DFT results

DFT-r2SCAN gives GaAl(BO₃)₂ (space group #13) a shear modulus of 133 GPa and a Young's modulus of 333 GPa.
DFT-r2SCAN gives Mn₃Pt₇Au₂(001) surface (space group #20) a work function of 5.15 eV.
DFT-r2SCAN predicts that HfAl₂(311) surface (space group #227) has a surface energy of 1.82 J/m2.
r2SCAN+U predicts that CaMnGeO₅ (space group #15) has a volume of 11.4 Å³/atom.
r2SCAN+rVV10 gives BaCdSiSe₄ (space group #43) a density of 4.83 g/cm³, an energy above competing phases of -10 meV/atom and a cohesive energy of 3.92 eV/atom.
DFT-r2SCAN predicts that Ba₇Sn₉O₂₄ (space group #160) has a net moment of 0.00 μB/atom.
DFT-r2SCAN predicts that BaYRu₄As₄ (space group #123) has an energy of formation of -0.79 eV/atom.
r2SCAN+rVV10 predicts that pyroxene-type BiGaO₃ has a net moment of 0.00 μB/atom.
DFT-r2SCAN predicts that ZrGeSi(001) surface (space group #63) has a work function of 4.25 eV.
DFT-r2SCAN gives Tb₃Au₃GeSb₃ (space group #161) a density of 10.47 g/cm³, an energy above competing phases of 49 meV/atom and a states at Fermi level of 0.15 per eV per atom.
DFT-r2SCAN predicts that TaPt₃ (space group #11) has a bulk modulus of 285 GPa.
r2SCAN+rVV10 gives KBa₇Sb₃Te₃(01-12) surface (space group #146) (remark: may be polar) a surface energy of 0.64 J/m2.
r2SCAN+rVV10 gives In₂V₃Cl₈ (space group #12) a volume of 26.1 Å³/atom.
r2SCAN+rVV10 gives Zn₁₁SnTe₈Se₄ (space group #1) a density of 5.60 g/cm³, an energy above competing phases of 60 meV/atom and a cohesive energy of 2.75 eV/atom.
DFT-r2SCAN predicts that the hydrogen interstitial in NiAs-type MgTe (space group #194) (remark: may include the filling of a band) has a binding energy of one added H atom of -2.04 eV.
r2SCAN+U gives Cs₈Fe₈SnSi₁₅O₄₈ (space group #1) an energy of formation of -2.61 eV/atom.
DFT-r2SCAN gives Mg₂Co₅SiB₂(110) surface (space group #127) (no spin) a work function of 4.43 eV.
DFT-HSE06 gives TlNbO₃ (space group #99) a theoretical least direct gap of 3.41 eV.
DFT-r2SCAN gives Nb7Ir2B10 (space group Cmmm) an energy of formation of -0.75 eV/atom.
r2SCAN+rVV10 predicts that Hg₂HfSe₂ (space group #164) has a shear modulus of 17 GPa and a Young's modulus of 41 GPa.
DFT-r2SCAN predicts that RbKHf6Ti9C12O6 (space group P-31m) has an energy of formation of -1.64 eV/atom.
r2SCAN+rVV10 gives Cs₃Pd₄PbSn (space group #8) (remark: the magnetic order is undecided) a net moment of 0.07 μB/atom.
DFT-r2SCAN predicts that MgHfPtZn(100) surface (space group #216) has a work function of 3.48 eV.
DFT-r2SCAN predicts that a neutral vacancy on the copper sublattice in Cs₂₀Li₂Cu₈TiNb₈MoTe₄₀ (space group #5) has a change of the net moment by a vacancy of 0.00 μB.